DFT results

When a random alloy of Ga0.109Al0.891As in F-43m is calculated with DFT-r2SCAN, the ΔHf is -0.61 eV/atom.

When a random alloy of Al0.75Ir0.25F3 in R-3c is calculated with DFT-r2SCAN, the ΔHf is -3.26 eV/atom.

We ran DFT-r2SCAN on trigonal NiPtIrO6 in P-31c and found that its ΔHf is -0.73 eV/atom.

When a statistically disordered mixed crystal of Nb3Si0.5Ga1.5 in P4/mbm is calculated with DFT-r2SCAN, the ΔHf is -0.53 eV/atom.

We ran r²SCAN+rVV10 on a statistically disordered mixed crystal of Al0.369In0.631P in F-43m and found that its ΔHf is -0.48 eV/atom.

When hexagonal Ba3Fe2PtO9 in P63mc is calculated with DFT-r2SCAN, the ΔHf is -2.08 eV/atom.

When YTa3N6 in P21/m is calculated with DFT-r2SCAN, the ΔHf is -1.38 eV/atom.

When a statistically disordered mixed crystal of Cu2ZnSiSeS3 in Pmn21 is calculated with DFT-r2SCAN, the ΔHf is -0.62 eV/atom.

When a statistically disordered mixed crystal of Ta3.75W1.25Si3 in I4/mcm is calculated with DFT-r2SCAN, the ΔHf is -0.51 eV/atom.

When a statistically disordered mixed crystal of MnMg0.25Al0.75Ge in P4/nmm is calculated with DFT-r2SCAN, the ΔHf is -0.19 eV/atom.

We ran DFT-r2SCAN on a statistically disordered mixed crystal of Pt0.254Ir0.746 in Fm-3m and found that its ΔHf is 0.05 eV/atom.

When rhombohedral MgGa2S4 in R-3m is calculated with r²SCAN+rVV10, the ΔHf is -1.08 eV/atom.